Simulation summary

LDA gives In2GaAlAs4 (Cm, No. 8) an energy of formation of -0.3 eV per atom.
revTPSS predicts that Sc2Al (P63/mmc) (remark: doubtful: it includes the strain energy of another functional's geometry) has an energy of formation of -0.4 eV per atom.
GGA-PBEsol predicts that Zr3SiB (Cmcm, No. 63) has an energy of formation of -0.7 eV per atom.
SevenNet-l3i5 (machine-learned potential) predicts that In2O3 (P-3m1, No. 164) has an energy of formation of -1.4 eV per atom. As measured, In2O3 (Ia-3) has a formation enthalpy of -221.3 kcal/mol (298 K).
mBEEF gives TiMnV4Mo2 (Pmmm, No. 47) ((1,1) superlattice) (remark: doubtful: it includes the strain energy of another functional's geometry) an energy of formation of 0.0 eV per atom.
GGA-PBEsol gives PdCuTe2Se2 (P2, No. 3) ((2,2) superlattice) an energy of formation of -0.2 eV per atom.
GGA-PBEsol gives V2SnSb (Pmmm, No. 47) ((1,1) superlattice) an energy of formation of -0.2 eV per atom.
TM predicts that HfRu2Cu (P4/mmm) has an energy of formation of -0.2 eV per atom.
GGA-PBEsol predicts that WRh2Ni (Amm2, No. 38) has an energy of formation of -0.2 eV per atom.
SCAN predicts that PtSiGe (P4/nmm) (1 + 1 superlattice) (remark: doubtful: it includes the strain energy of another functional's geometry) has an energy of formation of -0.5 eV per atom.
r²SCAN gives Li2GeSe3 (Cc) (remark: doubtful: it includes the strain energy of another functional's geometry) an energy of formation of -0.9 eV per atom.
WC predicts that Pd4Ag2AlGa (Pmmm, No. 47) ((1,1) superlattice) (remark: doubtful: it includes the strain energy of another functional's geometry) has an energy of formation of -0.5 eV per atom.
SevenNet-l3i5 (machine-learned potential) predicts that Sr3Zn (P4/mmm, No. 123) has an energy of formation of -0.1 eV per atom.
HSE predicts that Cu2AlGaO4 (P2/c, No. 13) ((2,2) superlattice) has an energy of formation of -1.8 eV per atom.
LAK gives TaSi2 (I4/mmm) (remark: doubtful: it includes the strain energy of another functional's geometry) an energy of formation of -0.3 eV per atom. When TaSi2 (hexagonal, P6222) is measured, the formation enthalpy is -119.3 kJ/mol.
GGA-PBEsol predicts that VW2Si3C6 (P3m1, No. 156) has an energy of formation of 0.2 eV per atom.